Task: estimate the r²SCAN result for Ti substituting for Si at the (110) twin boundary in MnP-type NiSi (1.47 solute atoms per nm²) (remark: not checked against measurements).
Answer: E_seg (best site, relative to the matching site in bulk NiSi, negative if bound) -0.95 eV